Simulation summary

Compound; Case; Method; Remark; Result
bare W(110) surface; "bis(ethylcyclopentadienyl)ruthenium adsorbed on a full inhibitor layer of trimethoxy(propyl)silane (bound by Si(nPr)(OMe)3 → SiC5H13O2* + CH2O* + ½ H2; 2.0 per nm²), 1.48 nm² cell"; transition-state theory on rev-vdW-DF2//r2SCAN+rVV10; "not checked against measurements; with estimated vibrations"; "Arrhenius parameter Ea of molecular desorption at 250 °C 0.81 eV; log10 k_des (k_des in s⁻¹) for desorption of the intact molecule at 150 °C 8.6; log10 k_des (k_des in s⁻¹) for desorption of the intact molecule at 250 °C 10.5; log10 k_des (k_des in s⁻¹) for desorption of the intact molecule at 350 °C 11.7"
monoclinic hafnium dioxide; scandium substituting for hafnium, charge 0, spin 1/2, about C1 symmetry, nucleus: Hf with 7 O at 2.04 to 2.23 Å, 2.23 Å from the atom with the most spin; DD-PBE0 on HSE06 geometries; a lower, rearranged state exists; integrated spin magnetization in the atom's Voronoi volume -0.011 electrons